monoclinic PbMgI4 (C2/m) / r²SCAN+rVV10 / density-of-states mass md* for holes 0.89 m0 / effective density of states in the valence band at 300 K 2.1e+19 cm^-3 / splitting of the top two valence bands 0.61 eV
monoclinic Pb2RuCl8 (C2/m) / r²SCAN+rVV10 / density-of-states mass md* for holes 3.8 m0 / effective density of states in the valence band at 300 K 1.8e+20 cm^-3 / energy separation to the next valence band of the same spin 0.35 eV
monoclinic GaCrTe3 (P21/m) / r²SCAN+rVV10 / density-of-states mass md* for holes 0.80 m0 / effective density of states in the valence band at 300 K 1.8e+19 cm^-3 / energy separation to the next valence band of the same spin 0.15 eV
monoclinic HgPdSe2 (C2/m) / r²SCAN+rVV10 / density-of-states mass md* for holes 1.6 m0 / effective density of states in the valence band at 300 K 5.3e+19 cm^-3 / splitting of the top two valence bands 0.37 eV
Hg2SnBr6 (P-1) / r²SCAN+rVV10 / density-of-states mass md* for holes 4.2 m0 / effective density of states in the valence band at 300 K 2.2e+20 cm^-3 / splitting of the top two valence bands 0.93 eV
monoclinic InSbS (Cm) / r²SCAN+rVV10 / density-of-states mass md* for holes 1.4 m0 / effective density of states in the valence band at 300 K 4e+19 cm^-3 / splitting of the top two valence bands 0.32 eV
monoclinic AlSe2 (C2/m) / r²SCAN+rVV10 / density-of-states mass md* for holes 1.1 m0 / effective density of states in the valence band at 300 K 2.9e+19 cm^-3 / splitting of the top two valence bands 0.30 eV
monoclinic CuTe2Cl (P21/c) / r²SCAN+rVV10 / density-of-states mass md* for holes 4.2 m0 / effective density of states in the valence band at 300 K 2.2e+20 cm^-3 / splitting of the top two valence bands 0.00 eV